DFT results

When an adlayer of CH2CHCH2 on Si-terminated MnP-type RhSi(011) (axes b < a < c) (1.58 nm² cell) is calculated with optB88-vdW//rev-vdW-DF2 (remark: not checked against measurements; a forced packing, past saturation), the E_f per adsorbate at 8.2 nm⁻² (average, referenced to CH4(g) and H2(g)) is 3.46 eV.